Calculated properties

Compound  Space group  Case  Functional  Result
gallium scandium aluminum oxide GaScAl2O6  No. 146  -  DFT-PBEsol  effective mass of electrons 0.43 m₀
clinocervantite (antimony dioxide)  -  (001) surface plane, 14.3 Å thick  rev-vdW-DF2  work function 6.53 eV